Simulation summary

## uncovered (110) face of molybdenum, surface Mo atom (bonded to 10 Mo, and to S of the adsorbate; level with the adsorbate-free surface's top heavy atom) beside reacted SF4 (split into S (on Mo) and 4 × F (on Mo)), adsorbed at a surface density of 0.89 × 10¹⁴ per cm²
RPBE ΔSCF on r2SCAN+rVV10 geometries results
remark: its lab check passed, but had no case like this; other products may be lower
E_B(Mo 3d5/2) (E_F = 0, calibrated to one experimental line): 227.75 eV
E_B(Mo 3d5/2) − E_B(substrate Mo 3d5/2): -0.14 eV